MnRu<sub>3</sub>Ir<sub>2</sub> [P2/m]
functional: vdW-DF-C09
DOS within ~0.4 eV of E<sub>F</sub>: 1.024 states/eV per atom
near-E<sub>F</sub> spin polarization: 2.29 %
maximum atom-resolved spin moment: 1.610 μ_B

Sc<sub>2</sub>PdCu [P4/mmm], (110) slab, 6.9 Å thick
functional: PET-OMAD-S (machine-learned potential)
surface energy: 1.28 J m⁻²

FeNiZn2 [P4/mmm], (110) surface, 5.5 Å film
functional: r2SCAN meta-GGA
mean NN distance: 2.455 Å
film thickness measured between the outermost atomic centers: 3.811 Å
shortest nearest-neighbor distance: 2.404 Å

tetragonal ZrO<sub>2</sub>, gold replacing zirconium, substituted fraction x = 1/16
functional: PET-OMat-S (machine-learned potential)
energy of substitution: 11.70 eV

Au4CuGa [Cmmm]
functional: GGA-PBEsol
remark: without LO-TO splitting
ω<sub>max</sub>(Γ): 181 cm^-1

Sr<sub>2</sub>Cu [I4/mmm], (110) slab, 8.0 Å thick
functional: r2SCAN meta-GGA
DOS within ~0.2 eV of E<sub>F</sub>: 0.945 states/eV per atom

Sn3Ge2 [Cm], neutral Sn vacancy (site 2 of 6), 30-atom cell, Ge-rich
functional: GGA-PBEsol
formation energy: 1.75 eV

HfTaB<sub>4</sub> [P6/mmm], (11-20) slab, 6.2 Å thick
functional: HSE12s+SOC
remark: doubtful: it includes the strain energy of another functional's geometry
surface energy: 3.18 J m⁻²

Sc<sub>9</sub>NbGe<sub>6</sub> [P1], middle pair
functional: GGA-PBEsol
remark: doubtful: the average over energy may be far from the value at the Fermi level itself, and can even change the other way
DOS within ~0.4 eV of E<sub>F</sub>: 0.683 states/eV per atom

YAg<sub>9</sub>Bi<sub>2</sub> [P-1], neutral silver-on-bismuth antisite, periodic cell with 36 atoms
functional: HSE06 hybrid DFT
DOS within ~0.4 eV of E<sub>F</sub>: 0.356 states/eV per atom

Zn<sub>3</sub>SiGe<sub>2</sub>P<sub>6</sub> [C2]
functional: HSE06 hybrid DFT
D<sub>calc</sub>: 3.897 g/cm^3
mean NN distance: 2.318 Å
unit-cell edge length a: 12.26 Å
b-axis lattice constant: 5.348 Å
c-axis lattice parameter: 7.683 Å
β (conventional cell): 110.0 degrees

PbSbO<sub>2</sub>Cl [Cmcm]
functional: GGA-PBEsol
mean electronic dielectric constant ε<sub>∞</sub>: 5.958
direction-averaged n(0): 2.441
observed: refractive index = 2.35 (nadorite, single crystal, at 671 nm, lithium light)

Nb2W5C2N5 [P-6m2]
functional: GGA-PBEsol
DOS within ~0.4 eV of E<sub>F</sub>: 0.335 states/eV per atom

SrLa<sub>5</sub>Au<sub>6</sub> [Cmmm]
functional: GGA-PBEsol
formation energy per atom: -0.73 eV atom⁻¹

Tl<sub>2</sub>CuNiF<sub>6</sub> [P4/mmm], neutral fluorine vacancy (next to 1 Cu and 1 Ni), 30-atom cell, μ<sub>i</sub> = μ<sub>i</sub>(pure element)
functional: vdW-DF2
remark: not the ground state; doubtful: it includes the strain energy of another functional's geometry
formation energy: 3.10 eV

CoPdP [P4/nmm], (100) surface, 7.1 Å film
functional: r2SCAN meta-GGA
mean NN distance: 2.228 Å
film thickness measured between the outermost atomic centers: 5.370 Å
shortest nearest-neighbor distance: 2.139 Å

Ca<sub>2</sub>CdO<sub>3</sub> [P-3m1], (10-10) slab, 11.7 Å thick
functional: DFT-LDA
conduction band minimum below the vacuum level: 2.85 eV

K2BeGeTe4 [I-4], neutral Ge vacancy, 32-atom cell, from the pure elements
functional: HSE06 hybrid DFT
formation energy: 1.91 eV

YRh<sub>2</sub>GaSi [P4/nmm], (100) slab, 4.1 Å thick
functional: r2SCAN meta-GGA
DOS within ~0.2 eV of E<sub>F</sub>: 0.408 states/eV per atom

SbSeO [C2], sheet, N = 2 layers
functional: r2SCAN+D3(BJ)
remark: doubtful
hole effective mass m<sub>h</sub>* harmonically averaged over directions: 0.965 mₑ

Ru<sub>3</sub>NiAl<sub>6</sub> [Amm2]
functional: DFT-LDA
DOS within ~0.4 eV of E<sub>F</sub>: 0.341 states/eV per atom

ordered Zr<sub>0.8</sub>Ti<sub>0.2</sub>N [I4/m], (110) slab, 5.0 Å thick
functional: HSE03
DOS within ~0.2 eV of E<sub>F</sub>: 0.390 states/eV per atom

CaFeCoC2 [I-4m2], Zr substituting for Ca, 1 in 5
functional: HSE06 hybrid DFT
DOS within ~0.4 eV of E<sub>F</sub>: 0.274 states/eV per atom

Ti<sub>4</sub>GaC<sub>2</sub>As [P-6m2], (11-20) slab, 4.6 Å thick
functional: GGA-PBEsol
surface energy: 2.44 J m⁻²

TiSi [Cmcm], (010) surface, 9.3 Å film
functional: HSE12s
remark: doubtful: it includes the strain energy of another functional's geometry
surface energy: 2.05 J m⁻²

Ni<sub>6</sub>V<sub>6</sub>O<sub>19</sub>Cl<sub>2</sub> [P1], middle pair
functional: GGA-PBEsol
remark: doubtful: the cells may differ in a second way, such as a distortion that only some of them made, so their differences needn't come from the stated change
energy change ΔE on forming the pair from isolated defects: -0.365 eV

Sc5SiS5 [C2/m], Lu substituting for Sc (site 1 of 3), 1 in 20
functional: HSE06 hybrid DFT
energy of substitution: -0.01 eV

SrH2S2 [P-3m1], neutral Sr vacancy, 45-atom cell, from the pure elements
functional: r2SCAN+D3(BJ)
formation energy: 8.64 eV

Y<sub>2</sub>Pd<sub>6</sub>P<sub>3</sub> [P31m], neutral yttrium-on-palladium antisite (3-fold site), periodic cell with 33 atoms
functional: DFT-LDA
DOS within ~0.4 eV of E<sub>F</sub>: 0.444 states/eV per atom

BaPdCl4 [Pbcn], Sb substituting for Pd, 1 in 4
functional: PET-OMat-S+D3(BJ) (machine-learned potential)
energy of substitution: -0.45 eV

Sr<sub>2</sub>InAs<sub>2</sub> [Cmc2<sub>1</sub>], (100) slab, 6.5 Å thick
functional: MVS
workfunction: 3.21 eV

Sc<sub>2</sub>BiTe [R-3m]
functional: r2SCAN meta-GGA
DOS within ~0.2 eV of E<sub>F</sub>: 0.560 states/eV per atom
average v<sub>F</sub>: 4.701 10⁵ m/s